PBE gives fergusonite YTaO4 (C2/c, No. 15) a mean distance from Ta to its 4 nearest neighbours of 1.919 Å.